IrAl in Pm3̄m, Zn diffusion via vacancies, on Ir's site, paired with a vacancy of Ir
functional: DFT-r2SCAN
remark: not checked against measurements; the ideal crystal is unstable in this method
Eb(solute–vacancy), with Eb > 0 for attraction: 0.00 eV

tungsten semicarbide (W₂C) in P3̄1m, Sc diffusion via vacancies, on W's site, paired with a vacancy of W
functional: RPBE on r2SCAN geometries
remark: not checked against measurements
Eb(solute–vacancy), with Eb > 0 for attraction: 0.07 eV

Ti5Si3 in P63/mcm, Nb migration by the vacancy mechanism, on Ti's site, paired with a vacancy of Ti
functional: optB86b-vdW on r2SCAN geometries
remark: not checked against measurements
Eb(solute–vacancy), with Eb > 0 for attraction: 0.03 eV

Ni3Si in Pm-3m, Be migration by the vacancy mechanism, on Ni's site, paired with a vacancy of Ni
functional: optB86b-vdW on r2SCAN geometries
remark: not checked against measurements
Eb(solute–vacancy), with Eb > 0 for attraction: 0.03 eV

dititanium nitride (Ti₂N) in P4₂/mnm, Ga diffusion via vacancies, on Ti's site, paired with a vacancy of Ti
functional: DFT-r2SCAN
remark: not checked against measurements; the host rearranges differently round the pair and the lone vacancy
Eb(solute–vacancy), with Eb > 0 for attraction: 0.49 eV

OsAl in Pm3̄m, Mn diffusion via vacancies, on Os's site, paired with a vacancy of Os
functional: optB86b-vdW on r2SCAN geometries
remark: not checked against measurements
Eb(solute–vacancy), with Eb > 0 for attraction: 0.07 eV

NbN in P-6m2, In migration by the vacancy mechanism, on Nb's site, paired with a vacancy of Nb
functional: optB86b-vdW on r2SCAN geometries
remark: not checked against measurements
Eb(solute–vacancy), with Eb > 0 for attraction: 0.46 eV

RuTi in Pm3̄m, Os diffusion via vacancies, on Ti's site, paired with a vacancy of Ti
functional: optB86b-vdW on r2SCAN geometries
remark: not checked against measurements; may not be converged with the cell's size
Eb(solute–vacancy), with Eb > 0 for attraction: 0.11 eV

moly disilicide (MoSi₂) in I4/mmm, La diffusion via vacancies, on Si's site, paired with a vacancy of Si
functional: PBEsol on r2SCAN geometries
remark: not checked against measurements; may not be converged with the cell's size
Eb(solute–vacancy), with Eb > 0 for attraction: 2.32 eV

MoC in P-6m2, Ca migration by the vacancy mechanism, on Mo's site, paired with a vacancy of Mo
functional: optB86b-vdW on r2SCAN geometries
remark: not checked against measurements; the host rearranges differently round the pair and the lone vacancy
Eb(solute–vacancy), with Eb > 0 for attraction: 1.57 eV

niobium subnitride (Nb₂N) in P3̄1m, In diffusion via vacancies, on Nb's site, paired with a vacancy of Nb
functional: PBEsol on r2SCAN geometries
remark: not checked against measurements
Eb(solute–vacancy), with Eb > 0 for attraction: 0.36 eV